Simulation summary

We ran HSE06 on a Hf atom occupying an Y lattice site (Hf_{Y}) (site 1 of 2) in YSi3 (I4/mmm) (with 25% hafnium) and found that its D(E) averaged from about 0.4 eV below to about 0.4 eV above EF is 0.353 states/eV per atom.
We ran LDA on a P atom occupying a Te lattice site (P_{Te}) in TiCu3Te3Se (R3m) (substituted fraction x = 1/12) and found that its D(E) averaged from about 0.4 eV below to about 0.4 eV above EF is 0.637 states/eV per atom.
When an In atom occupying a Zn lattice site (In_{Zn}) (next to 1 Pd and 9 Zn) in LaPdZn11 (P-1) (substituted fraction x = 1/22) is calculated with vdW-DF, the D(E) averaged from about 0.4 eV below to about 0.4 eV above EF is 0.315 states/eV per atom.
When TaW (P-1) is calculated with WC, the D(E) averaged from about 0.4 eV below to about 0.4 eV above EF is 0.703 states/eV per atom.
We ran vdW-DF-cx on a neutral missing Al atom (v_{Al}) (site 4 of 6) in Ta2NbNi3Al6 (Cm) (36-site supercell) and found that its D(E) averaged from about 0.4 eV below to about 0.4 eV above EF is 0.682 states/eV per atom.
When Ta5W2CN6 (P3m1) is calculated with r2SCAN, the D(E) averaged from about 0.4 eV below to about 0.4 eV above EF is 0.286 states/eV per atom.
When an Al atom occupying a Si lattice site (Al_{Si}) in LaCu2GeSi (I4mm) (substituted fraction x = 1/5) is calculated with HISS, the D(E) averaged from about 0.4 eV below to about 0.4 eV above EF is 0.245 states/eV per atom.
We ran MS-B86bl on a Ge atom occupying a Pd lattice site (Ge_{Pd}) (site 1 of 2) in alpha-NbPd3 (with 16.7% germanium) and found that its D(E) averaged from about 0.4 eV below to about 0.4 eV above EF is 0.601 states/eV per atom.
When a neutral missing Ti atom (v_{Ti}) in TiMoPd6 (Pmm2) (32-site supercell) is calculated with HSE06, the D(E) averaged from about 0.4 eV below to about 0.4 eV above EF is 0.509 states/eV per atom.
We ran optB88-vdW on a neutral Ta vacancy (next to 3 Se and 3 Te) in TaWSe2Te2 (P3m1) (36-atom cell) and found that its D(E) averaged from about 0.4 eV below to about 0.4 eV above EF is 0.344 states/eV per atom.
We ran LDA on V4InAlC2 (P-6m2) and found that its D(E) averaged from about 0.4 eV below to about 0.4 eV above EF is 0.626 states/eV per atom.
We ran r2SCAN on VPd (P4/nmm) and found that its D(E) averaged from about 0.4 eV below to about 0.4 eV above EF is 0.963 states/eV per atom.
When Sb substituting for Ge in HfRu2Ge (Fm-3m) (1 in 8) is calculated with PBEsol, the D(E) averaged from about 0.4 eV below to about 0.4 eV above EF is 0.452 states/eV per atom.
We ran PBEsol on a Pd atom occupying a Ni lattice site (Pd_{Ni}) (site 1 of 5) in Cr3Ni12Zn (P4/mmm) (with 8.33% palladium) and found that its D(E) averaged from about 0.4 eV below to about 0.4 eV above EF is 1.186 states/eV per atom, its electron spin polarization in an energy window around EF is 49.85 %, its total spin magnetic moment of the cell is 4.636 Bohr magnetons and its maximum site-projected spin moment is 2.546 Bohr magnetons.
When Mn10B4GaGe (I422) is calculated with SCAN+rVV10, the D(E) averaged from about 0.4 eV below to about 0.4 eV above EF is 0.483 states/eV per atom, the electron spin polarization in an energy window around EF is 9.58 % and the maximum site-projected spin moment is 2.853 Bohr magnetons.
When NbPt2Al5 (Fmmm) is calculated with PBEsol, the D(E) averaged from about 0.4 eV below to about 0.4 eV above EF is 0.442 states/eV per atom.
We ran HISS on a neutral Rh-on-Sn antisite defect (Rh_{Sn}) in YRh5SnP2 (P4/mmm) (36-site supercell) and found that its D(E) averaged from about 0.4 eV below to about 0.4 eV above EF is 0.393 states/eV per atom.
When La substituting for Y in Mg6YTi (P4/mmm) (1 in 4) is calculated with HSE06, the D(E) averaged from about 0.4 eV below to about 0.4 eV above EF is 0.480 states/eV per atom, the electron spin polarization in an energy window around EF is -15.52 %, the total spin magnetic moment of the cell is 10.92 Bohr magnetons and the maximum site-projected spin moment is 1.885 Bohr magnetons.
We ran LDA on a neutral missing Al atom (v_{Al}) (next to 8 Al and 4 Ti) in TiMoAl4 (I-4m2) (48-site supercell) and found that its D(E) averaged from about 0.4 eV below to about 0.4 eV above EF is 0.646 states/eV per atom.
We ran HISS on tetrapalladium sulfide (P-42_1c) and found that its D(E) averaged from about 0.4 eV below to about 0.4 eV above EF is 0.339 states/eV per atom.
When a Cu atom occupying a Pd lattice site (Cu_{Pd}) in delta-Pd2Al3 (P-3m1) (substituted fraction x = 1/18) is calculated with r2SCAN+rVV10, the D(E) averaged from about 0.4 eV below to about 0.4 eV above EF is 0.220 states/eV per atom.
We ran MVS on ordered YAs0.25Sb0.75 (Cmmm) and found that its D(E) averaged from about 0.4 eV below to about 0.4 eV above EF is 0.090 states/eV per atom.
We ran r2SCAN on RhCu2 (P-3m1) and found that its D(E) averaged from about 0.4 eV below to about 0.4 eV above EF is 0.735 states/eV per atom.
When Ti6CoSb2 (P-62m) is calculated with PBEsol, the D(E) averaged from about 0.4 eV below to about 0.4 eV above EF is 0.998 states/eV per atom.
We ran PBEsol on TaGe (F-43m) and found that its D(E) averaged from about 0.4 eV below to about 0.4 eV above EF is 0.811 states/eV per atom.
We ran r2SCAN on ScFe6Ge4 (R-3m) (remark: not the ground state) and found that its D(E) averaged from about 0.4 eV below to about 0.4 eV above EF is 0.489 states/eV per atom, its electron spin polarization in an energy window around EF is -21.55 % and its maximum site-projected spin moment is 2.776 Bohr magnetons.
We ran HSE06 on an Ag atom occupying a Mg lattice site (Ag_{Mg}) (site 5 of 7) in Mg14ZrAl (Amm2) (substituted fraction x = 1/28) and found that its D(E) averaged from about 0.4 eV below to about 0.4 eV above EF is 0.377 states/eV per atom.
We ran r2SCAN+SOC on an Y atom occupying a vanadium lattice site (Y_{V}) in VRh3 (Pm-3m) (substituted fraction x = 1/8) and found that its D(E) averaged from about 0.4 eV below to about 0.4 eV above EF is 0.698 states/eV per atom.
We ran PBEsol on a neutral Pd vacancy (site 2 of 4) in FePd9Ag2 (P4/mmm) (24-atom cell) and found that its D(E) averaged from about 0.4 eV below to about 0.4 eV above EF is 0.939 states/eV per atom, its electron spin polarization in an energy window around EF is -19.68 %, its total spin magnetic moment of the cell is 9.489 Bohr magnetons and its maximum site-projected spin moment is 3.336 Bohr magnetons.
When Zr2Sn (P6_3/mmc) is calculated with AM05, the D(E) averaged from about 0.4 eV below to about 0.4 eV above EF is 0.680 states/eV per atom.
We ran AM05 on SrCaPd2Ga4Si2 (C2) and found that its D(E) averaged from about 0.4 eV below to about 0.4 eV above EF is 0.330 states/eV per atom.
When a neutral missing Ba atom (v_{Ba}) (18-fold site) in Ba3Ag8Ga3 (P-1) (28-site supercell) is calculated with r2SCAN+SOC, the D(E) averaged from about 0.4 eV below to about 0.4 eV above EF is 0.428 states/eV per atom.